harmonic transition-state theory on RPBE//rev-vdW-DF2 gives the reaction SiH4* → SiH3* + H* on Si-terminated CoSi2(111) precovered with 4.0 (Cp) per nm² (1.49 nm² cell) (remark: the layer has a lower arrangement that the search missed; the barrier may be too high, as the path starts above the reactants' lowest state; the saddle has no imaginary mode on a rigid slab; the layer rearranges into a higher form than its reference, and a lower one may exist; DFT didn't follow the whole path; the reactant is unbound in this method, so this means little) a log10 of the forward rate coefficient in s⁻¹ at 200 °C of -1.5, a log10 of the forward rate coefficient in s⁻¹ at 300 °C of 0.7 and a log10 of the forward rate coefficient in s⁻¹ at 400 °C of 2.3.
harmonic transition-state theory on rev-vdW-DF2 gives the reaction Ru(acac)2(CO)2* + O* → Ru(CH3C(O)CHC(CH2)O)(acac)(CO)2* + OH* on Ru(0001) precovered with 5.0 O per nm² (1.59 nm² cell, acac: acetylacetonate) (remark: this method missed its lab check on clean surfaces' barriers; may be too fast, as any rise to the separated fragments isn't counted) a log10 of the forward reaction rate per site in s⁻¹ at unit coverages and 200 °C of 3.5, a log10 of the forward reaction rate per site in s⁻¹ at unit coverages and 300 °C of 5.2 and a log10 of the forward reaction rate per site in s⁻¹ at unit coverages and 400 °C of 6.4.
harmonic transition-state theory on optB88-vdW//rev-vdW-DF2 gives acetylacetonate (acac*) → CH3CCHC(CH3)O* + O* over Al-terminated Ni2Al3(10-11) (acac: acetylacetonate) (remark: the same calculation in rev-vdW-DF2 missed its lab check on barriers) a log10 of the forward rate coefficient in s⁻¹ at 200 °C of 11.3, a log10 of the forward rate coefficient in s⁻¹ at 300 °C of 11.5, a log10 of the forward rate coefficient in s⁻¹ at 400 °C of 11.6 and a log10(k_rev/s⁻¹) at 300 °C, per site at unit coverages of -0.2.
harmonic transition-state theory on optB88-vdW//rev-vdW-DF2 gives the reaction SiCl4* → SiCl3* + Cl* on Ni/Si-terminated NiSi(111) precovered with 1.3 iPr-amd per nm² (1.54 nm² cell, iPr-amd: N,N'-diisopropylacetamidinate) (remark: the same calculation in rev-vdW-DF2 missed its lab check on clean surfaces' barriers; DFT didn't follow the whole path; may be too fast, as any rise to the separated fragments isn't counted) a log10 of the forward rate coefficient in s⁻¹ at 200 °C of 6.8, a log10 of the forward rate coefficient in s⁻¹ at 300 °C of 7.7, a log10 of the forward rate coefficient in s⁻¹ at 400 °C of 8.3 and a log10 of the unblocked reaction probability per gas-surface encounter at 300 °C (no blocking by the layer) of -2.7.
harmonic transition-state theory on r²SCAN+rVV10//rev-vdW-DF2 gives the reaction Ni(acac)2* → Ni(acac)* + acac* on Al/Ni-terminated NiAl(110) precovered with 7.3 CH3 per nm² (1.64 nm² cell, acac: acetylacetonate) (remark: the same calculation in rev-vdW-DF2 missed its lab check on clean surfaces' barriers; the layer rearranges into a higher form than its reference, and a lower one may exist; getting through the layer probably has a higher barrier; DFT didn't follow the whole path; may be too fast, as any rise to the separated fragments isn't counted) a log10 of the forward rate coefficient in s⁻¹ at 200 °C of 12.0, a log10 of the forward rate coefficient in s⁻¹ at 300 °C of 12.1, a log10 of the forward rate coefficient in s⁻¹ at 400 °C of 12.2 and a log10 of the unblocked reaction probability per gas-surface encounter at 300 °C (no blocking by the layer) of 0.0.
harmonic transition-state theory on r²SCAN+rVV10//rev-vdW-DF2 gives the reaction H2O* → OH* + H* on Ir(211) precovered with 9.1 O per nm² (1.09 nm² cell) (remark: the same calculation in rev-vdW-DF2 missed its lab check on clean surfaces' barriers; the layer has a lower arrangement that the search missed; the search may have missed a lower arrangement of the layer) a log10 of the forward rate coefficient in s⁻¹ at 200 °C of -1.4, a log10 of the forward rate coefficient in s⁻¹ at 300 °C of 1.1, a log10 of the forward rate coefficient in s⁻¹ at 400 °C of 2.8 and a log10 of the unblocked reaction probability per gas-surface encounter at 300 °C (no blocking by the layer) of -3.8.
harmonic transition-state theory on r²SCAN+rVV10//rev-vdW-DF2 gives the reaction Rh(CH2CHCH2)(CO)2* → Rh(CH2CHCH)(CO)2* + H* on Rh(111) precovered with 7.9 CO per nm² (1.01 nm² cell) (remark: the same calculation in rev-vdW-DF2 missed its lab check on clean surfaces' barriers; the barrier may be too high, as the path starts above the reactants' lowest state; the layer rearranges into a higher form than its reference, and a lower one may exist; the slab's lower magnetic state isn't used; may be too fast, as any rise to the separated fragments isn't counted) a log10 of the forward rate coefficient in s⁻¹ at 200 °C of 2.7, a log10 of the forward rate coefficient in s⁻¹ at 300 °C of 4.6, a log10 of the forward rate coefficient in s⁻¹ at 400 °C of 5.9 and a log10 of the unblocked reaction probability per gas-surface encounter at 300 °C (no blocking by the layer) of 0.0.
harmonic transition-state theory on RPBE//rev-vdW-DF2 predicts that the reaction Cu(P(CH3)3)(acac)* → Cu(CH3C(O)CHC(CH2)O)(P(CH3)3)* + H* on Al-terminated θ-CuAl2(001) precovered with 15.9 Al per nm² (1.83 nm² cell, acac: acetylacetonate) (remark: an adsorbed state may be short-lived; the surface itself rearranges; may be too fast, as any rise to the separated fragments isn't counted) has a log10 of the forward rate coefficient in s⁻¹ at 200 °C of 3.1, a log10 of the forward rate coefficient in s⁻¹ at 300 °C of 4.9 and a log10 of the forward rate coefficient in s⁻¹ at 400 °C of 6.2.
harmonic transition-state theory on rev-vdW-DF2 gives the conversion of one adsorbed N2H4 to 2 adsorbed NH2 species on the molybdenum (321) surface precovered by NH at an areal density of 12.6 per nm² (1.11 nm² of surface per periodic cell) (remark: this method missed its lab check on clean surfaces' barriers; the barrier may be too high, as the path starts above the reactants' lowest state) a log10 of the forward rate coefficient in s⁻¹ at 200 °C of 7.4, a log10 of the forward rate coefficient in s⁻¹ at 300 °C of 8.4, a log10 of the forward rate coefficient in s⁻¹ at 400 °C of 9.0 and a log10(k_rev/s⁻¹) at 300 °C, per site at unit coverages of -25.6.
harmonic transition-state theory on optB88-vdW//rev-vdW-DF2 predicts that the reaction TaH(NH2)Cp2* + H* → Ta(NH2)Cp2* + H2* on N-terminated ε-TaN(10-11) (remark: the same calculation in rev-vdW-DF2 missed its lab check on barriers; an adsorbate's ring lies on the surface, and has nearly left its metal; the path's real top is probably higher; only an estimate, as no saddle converged; a reactant or product has no intact minimum) has a log10 of the forward reaction rate per site in s⁻¹ at unit coverages and 200 °C of -2.4, a log10 of the forward reaction rate per site in s⁻¹ at unit coverages and 300 °C of 0.5 and a log10 of the forward reaction rate per site in s⁻¹ at unit coverages and 400 °C of 2.5.
harmonic transition-state theory on optB88-vdW//rev-vdW-DF2 predicts that the N2H4* + I* → NH2NH* + HI* step on the (111) surface of Cu (remark: the same calculation in rev-vdW-DF2 missed its lab check on barriers; the path's real top is probably higher; a lower minimum lies just before the saddle; only an estimate, as no saddle converged) has a log10 of the forward reaction rate per site in s⁻¹ at unit coverages and 200 °C of -4.2, a log10 of the forward reaction rate per site in s⁻¹ at unit coverages and 300 °C of -1.3 and a log10 of the forward reaction rate per site in s⁻¹ at unit coverages and 400 °C of 0.8.
harmonic transition-state theory on r²SCAN+rVV10//rev-vdW-DF2 predicts that Al(CH3CH(CH2)CH3)(Me-amd)_ad → Al(Me-amd)_ad + CH3CH(CH2)CH3_ad on a RuAl(110) slab with a mixed Al/Ru top layer (Me-amd: N,N'-dimethylacetamidinate) (remark: the same calculation in rev-vdW-DF2 missed its lab check on barriers; the slab's lower magnetic state isn't used) has a log10 of the forward rate coefficient in s⁻¹ at 200 °C of 9.3, a log10 of the forward rate coefficient in s⁻¹ at 300 °C of 10.1, a log10 of the forward rate coefficient in s⁻¹ at 400 °C of 10.6 and a log10(k_rev/s⁻¹) at 300 °C, per site at unit coverages of 7.6.
harmonic transition-state theory on RPBE//rev-vdW-DF2 gives the reaction Al(C2H5)I2* → AlI2* + C2H5* on Al-terminated D023-ZrAl3(110) (remark: the saddle has no imaginary mode on a rigid slab) a log10 of the forward rate coefficient in s⁻¹ at 200 °C of 9.3, a log10 of the forward rate coefficient in s⁻¹ at 300 °C of 9.8, a log10 of the forward rate coefficient in s⁻¹ at 400 °C of 10.2, a log10(k_rev/s⁻¹) at 300 °C, per site at unit coverages of 9.1 and a log10 of the reactive uptake coefficient per gas-surface collision at T = 300 °C of 0.0.
harmonic transition-state theory on r²SCAN+rVV10//rev-vdW-DF2 predicts that the reaction Ti(CH3CH(CH3)O)2* → Ti(CH3CH(CH3)O)* + CH3CH(CH3)O* on Si/Ti-terminated C54-TiSi2(131) (axes a < b < c) (remark: the same calculation in rev-vdW-DF2 missed its lab check on barriers) has a log10 of the forward rate coefficient in s⁻¹ at 200 °C of -4.7, a log10 of the forward rate coefficient in s⁻¹ at 300 °C of -1.5, a log10 of the forward rate coefficient in s⁻¹ at 400 °C of 0.8 and a log10(k_rev/s⁻¹) at 300 °C, per site at unit coverages of 8.0.
harmonic transition-state theory on rev-vdW-DF2 predicts that the reaction MoH2* + H* → MoH* + H2* on Mo/Si-terminated tetragonal MoSi2(110) (remark: this method missed its lab check on barriers; the saddle has no imaginary mode on a rigid slab) has a log10 of the forward reaction rate per site in s⁻¹ at unit coverages and 200 °C of 5.7, a log10 of the forward reaction rate per site in s⁻¹ at unit coverages and 300 °C of 6.8, a log10 of the forward reaction rate per site in s⁻¹ at unit coverages and 400 °C of 7.7 and a log10(k_rev/s⁻¹) at 300 °C, per site at unit coverages of 12.6.
harmonic transition-state theory on r²SCAN+rVV10//rev-vdW-DF2 predicts that the dissociation of SiHF* into SiF* and H* on the Si-terminated HfSi(210) surface (lattice parameters b < c < a) (remark: the same calculation in rev-vdW-DF2 missed its lab check on barriers) has a log10 of the forward rate coefficient in s⁻¹ at 200 °C of 7.5, a log10 of the forward rate coefficient in s⁻¹ at 300 °C of 8.6, a log10 of the forward rate coefficient in s⁻¹ at 400 °C of 9.3 and a log10(k_rev/s⁻¹) at 300 °C, per site at unit coverages of 11.9.
harmonic transition-state theory on RPBE//rev-vdW-DF2 gives the reaction SiH4* + Cl* → SiH3* + HCl* on Ni-terminated δ-Ni2Si(100) (axes b < a < c) precovered with 5.7 Cl per nm² (1.05 nm² of surface per periodic cell) (remark: the barrier may be too high, as the path starts above the reactants' lowest state) a log10 of the forward reaction rate per site in s⁻¹ at unit coverages and 200 °C of -2.4, a log10 of the forward reaction rate per site in s⁻¹ at unit coverages and 300 °C of 0.4 and a log10 of the forward reaction rate per site in s⁻¹ at unit coverages and 400 °C of 2.4.
harmonic transition-state theory on r²SCAN+rVV10//rev-vdW-DF2 predicts that CHCCHCHC* → CCHCHCC* + H* on Al/Cu-terminated η2-CuAl(001) (axes b < c < a) (remark: the same calculation in rev-vdW-DF2 missed its lab check on barriers) has a log10 of the forward rate coefficient in s⁻¹ at 200 °C of 2.0, a log10 of the forward rate coefficient in s⁻¹ at 300 °C of 4.0, a log10 of the forward rate coefficient in s⁻¹ at 400 °C of 5.4 and a log10(k_rev/s⁻¹) at 300 °C, per site at unit coverages of 5.4.
harmonic transition-state theory on optB88-vdW//rev-vdW-DF2 predicts that the reaction Si2H6* + Cl* → SiH3SiH2* + HCl* on Si-terminated MnP-type RhSi(011) (axes b < a < c) precovered with 8.8 Cl per nm² (1.58 nm² of surface per periodic cell) (remark: the same calculation in rev-vdW-DF2 missed its lab check on clean surfaces' barriers; an adsorbed state may be short-lived; a lower minimum lies just before the saddle; DFT didn't follow the whole path) has a log10 of the forward reaction rate per site in s⁻¹ at unit coverages and 200 °C of 1.2, a log10 of the forward reaction rate per site in s⁻¹ at unit coverages and 300 °C of 2.8 and a log10 of the forward reaction rate per site in s⁻¹ at unit coverages and 400 °C of 4.0.
harmonic transition-state theory on optB88-vdW//rev-vdW-DF2 gives the dissociation of adsorbed CH3CH2CH2 to adsorbed CH3CHCH2 and H on Sc/Si-terminated ScSi(010) (unit cell with c < a < b) (remark: the same calculation in rev-vdW-DF2 missed its lab check on barriers) a log10 of the forward rate coefficient in s⁻¹ at 200 °C of 6.6, a log10 of the forward rate coefficient in s⁻¹ at 300 °C of 7.8, a log10 of the forward rate coefficient in s⁻¹ at 400 °C of 8.7 and a log10(k_rev/s⁻¹) at 300 °C, per site at unit coverages of 9.7.
harmonic transition-state theory on rev-vdW-DF2 predicts that decomposition of SiH2Cl2* to SiH2Cl* + Cl* on Co/Si-terminated CoSi(100) preloaded with 1.9 (Cp)/nm² (1.56 nm² of surface per periodic cell) (remark: this method missed its lab check on clean surfaces' barriers; the barrier may be too high, as the path starts above the reactants' lowest state) has a log10 of the forward rate coefficient in s⁻¹ at 200 °C of 7.5, a log10 of the forward rate coefficient in s⁻¹ at 300 °C of 8.5, a log10 of the forward rate coefficient in s⁻¹ at 400 °C of 9.1, a log10(k_rev/s⁻¹) at 300 °C, per site at unit coverages of 7.2 and a log10 of the unblocked reaction probability per gas-surface encounter at 300 °C (no blocking by the layer) of 0.0.
harmonic transition-state theory on r²SCAN+rVV10//rev-vdW-DF2 gives the reaction AlI3* → AlI2* + I* on Al/Rh-terminated RhAl(110) precovered with 3.0 PF3 per nm² (1.01 nm² cell) (remark: the same calculation in rev-vdW-DF2 missed its lab check on clean surfaces' barriers; a bond is so stretched that an adsorbate may be little more than its pieces; an adsorbed state may be short-lived; it may split as it lands; the layer rearranges into a higher form than its reference, and a lower one may exist; no saddle, as the path falls straight to the products; may be too fast, as any rise to the separated fragments isn't counted) a log10 of the forward rate coefficient in s⁻¹ at 200 °C of 10.4, a log10 of the forward rate coefficient in s⁻¹ at 300 °C of 10.8 and a log10 of the forward rate coefficient in s⁻¹ at 400 °C of 11.0.
harmonic transition-state theory on rev-vdW-DF2 gives the reaction SiH4* → SiH3* + H* on Si-terminated PtSi(011) (axes b < a < c) precovered with 3.8 CH2CHCH2 per nm² (1.58 nm² cell) (remark: this method missed its lab check on clean surfaces' barriers; the barrier may be too low, as DFT didn't follow the whole path) a log10 of the forward rate coefficient in s⁻¹ at 200 °C of 4.3, a log10 of the forward rate coefficient in s⁻¹ at 300 °C of 5.3, a log10 of the forward rate coefficient in s⁻¹ at 400 °C of 6.1, a log10(k_rev/s⁻¹) at 300 °C, per site at unit coverages of 2.8 and a log10 of the unblocked reaction probability per gas-surface encounter at 300 °C (no blocking by the layer) of -6.4.
harmonic transition-state theory on optB88-vdW//rev-vdW-DF2 gives the reaction WF6* + SiH3* → WF5* + SiH3F* on W(110) (remark: the same calculation in rev-vdW-DF2 missed its lab check on barriers; an adsorbed state has a lower form, perhaps behind a barrier; DFT didn't follow the whole path) a log10 of the forward reaction rate per site in s⁻¹ at unit coverages and 200 °C of 12.7, a log10 of the forward reaction rate per site in s⁻¹ at unit coverages and 300 °C of 12.6 and a log10 of the forward reaction rate per site in s⁻¹ at unit coverages and 400 °C of 12.6.